formula; space group; case; method; remark; result
Nb(NH2)3(g) dissociating to Nb(NH2)2(g) and NH2(g); -; -; r²SCAN-D4//ωB97X-D3(BJ); not checked against measurements; BDE(0 K) 3.76 eV
Si(100)-(2×1), with one H on each dimer atom; -; etch step Cl2(g) → Cl (on its neighbour Si) + Cl (on the site's own Si), with the surface's Si-Si (the named bond) parted (the first reaction of Cl2 near the Si-Si dimer bond of (*Si)2(*SiH)SiH), 1.18 nm² cell; HSE06-D3(BJ)//r²SCAN+rVV10; not checked against measurements; "adsorption energy of the reactant in the initial state, negative when bound -0.23 eV; reaction energy referenced to the separated reactants -3.49 eV"
gallium phosphide; -; substitutional gold on the gallium site, N↑ − N↓ equivalent to 3 μB at q = +1 and 2 μB at q = 0; HSE06; the spin is unsure; "(1+/0) donor level above the valence band 0.07 eV; (1+/0) donor level below the conduction band 2.19 eV"
amorphous oxide of In and Zn in the atomic ratio 1:5; -; "O atom (bonded to 2 In and 2 Zn; 2.97 Å from the defect) at an O vacancy (charge 0; the missing O was bonded to 1 In and 3 Zn; nearest metals Zn at 1.7 Å, Zn at 1.8 Å, Zn at 2.1 Å, In at 2.2 Å and Zn at 2.9 Å)"; r2SCAN; "not checked against measurements; a learned potential made the glass; it may ionize in a larger cell; with the core hole its sign may differ"; "initial-state oxygen 1s core-electron binding energy minus its mean value in the film without defects 0.13 eV; O 1s binding energy shift without final-state effects, relative to the same atom in the absence of the defect 0.03 eV"
clean Si(001)-(2×1) with one subsurface Sb atom just below the reaction site; -; reaction SiH2Cl2(g) → SiHCl2* + H* (dissociative adsorption) at the two atoms of one dimer (bare Si and bare Si), 2.36 nm² surface cell; transition-state theory on HSE06-D3(BJ)//r²SCAN+rVV10; "r2SCAN+rVV10 missed its lab check on barriers; its electronic state is in doubt"; "log10 of the gas-surface reaction rate in s⁻¹ per free site at a reactant gas pressure of 1 Torr and 400 °C 2.9; log10 of the gas-surface reaction rate in s⁻¹ per free site at a reactant gas pressure of 1 Torr and 600 °C 2.6; log10 of the gas-surface reaction rate in s⁻¹ per free site at a reactant gas pressure of 1 Torr and 800 °C 2.4; log10 of the gas-surface reaction rate in s⁻¹ per free site at a reactant gas pressure of 1 Torr and 1000 °C 2.3; log10 k (s⁻¹) for barrier crossing from the adsorbed state, 400 °C 10.2; log10 k (s⁻¹) for barrier crossing from the adsorbed state, 600 °C 10.6"
substitutional P on the Al site at the Σ5 (310)[001] symmetric tilt grain boundary in L1₂-ordered Al3Sc; -; one solute per 1.06 nm² of boundary area; RPBE; not checked against measurements; Rice-Wang change in cleavage work per impurity atom (negative when embrittling), impurity left in place on cleavage -0.12 eV
c-indium(III) oxide; -; substitutional nitrogen on the oxygen site paired with substitutional silicon on the indium site, charge +3, spin 1/2, on the In site with 6 O at a mean 2.19 Å, about C1 symmetry, nucleus: In with 5 O at 2.09 to 2.31 Å, 3.56 Å from the atom with the most spin; PBEsol on HSE06 geometries; the sign means little, as η is near 1; e²Qq/h of ¹¹⁵In 207 MHz
copper; Fm-3m; cleavage fracture on a (111) plane decorated with Ge_Cu substitutional defects, germanium sheet concentration 4.52/nm², equivalent to 1 in every 4 primitive planar cells, neutral supercell, split at an interlayer distance of 2.06 Å and then relaxed, Ge on the exposed face; r2SCAN; -; "q_Bader(Ge) -0.06 e; minimum Ge-Cu distance 2.534 Å; height of germanium relative to the outermost substrate atom 0.19 Å"